Simulation summary

compound & case & method & remark & result \\
\hline
reaction RuCl₂(CO)₃* → RuCl₂(CO)₂* + CO* on Al-terminated RuAl(100) whose surface already holds 1.9 CH₃CH(CH₂)CH₃ per nm² & 1.07 nm² of surface per periodic cell & RPBE//rev-vdW-DF2 & it may split as it lands & activation energy from the adsorbed reactant 1.40 eV \\
the reaction Rh(acac)(CO)2* → Rh(acac)(CO)* + CO* on Rh(211) precovered with 4.5 Si per nm² & 1.78 nm² cell, acac: acetylacetonate & RPBE//rev-vdW-DF2 & - & activation energy from the adsorbed reactant 0.83 eV; transition-state energy referenced to the vapor-phase reactant 0.11 eV \\
H elimination from adsorbed Ru(dmpd)2, Ru(dmpd)2* → Ru(CH₃C(CH)CHC(CH₂)CH₃)(dmpd)* + H*, on Ru(0001) at a NH precoverage of 3.8 nm⁻² & 1.59 nm² cell, dmpd: 2,4-dimethylpentadienyl & r2SCAN+rVV10//rev-vdW-DF2 & the same calculation in rev-vdW-DF2 missed its lab check on clean surfaces' barriers & activation energy from the adsorbed reactant 0.13 eV; difference in gas-referenced transition-state energy between the covered and clean surfaces (covered − clean) 0.69 eV \\
reaction Al(C2H5)2(hfac)* → Al(C2H5)(hfac)* + C2H5* on Al/Cu-terminated θ-CuAl2(101) & hfac: hexafluoroacetylacetonate & RPBE//rev-vdW-DF2 & an earlier saddle may be higher; further bonds break past the saddle; the reactant is unbound in this method, so this means little & activation energy from the adsorbed reactant 0.23 eV \\
Si₃H₈* → SiH₃SiHSiH₃* + H* on Cl-precovered, Si-terminated Mo₃Si(110) (8.9 Cl/nm²) & 1.35 nm² of surface per periodic cell & r2SCAN+rVV10//rev-vdW-DF2 & the same calculation in rev-vdW-DF2 missed its lab check on clean surfaces' barriers; the saddle has no imaginary mode on a rigid slab; the layer rearranges into a higher form than its reference, and a lower one may exist; the barrier may be too low, as DFT didn't follow the whole path; the saddle is mainly another motion than the bond's breaking & activation energy from the adsorbed reactant 2.39 eV; transition-state energy referenced to the vapor-phase reactant 1.94 eV \\
bond scission in Ta(CH₃O)₂(NH₂)* to give Ta(CH₃O)(NH₂)* and CH₃O* on the N-terminated ε-TaN(101̄1) slab & - & RPBE//rev-vdW-DF2 & - & activation energy from the adsorbed reactant 0.38 eV \\
loss of one Br atom from adsorbed MoBr₄ to the Mo(110) surface, leaving MoBr₃* and Br*, at an aluminum precoverage of 14.3 atoms per nm² & 1.12 nm² of surface per periodic cell & rev-vdW-DF2 & this method missed its lab check on clean surfaces' barriers; it may split as it lands & activation energy from the adsorbed reactant 0.19 eV \\
the reaction Sc(N(CH3)2)3* → Sc(N(CH3)2)2* + N(CH3)2* on Sc/Si-terminated ScSi(010) (axes c < a < b) & - & optB88-vdW//rev-vdW-DF2 & the same calculation in rev-vdW-DF2 missed its lab check & activation energy from the adsorbed reactant 0.96 eV; transition-state energy referenced to the vapor-phase reactant -3.07 eV \\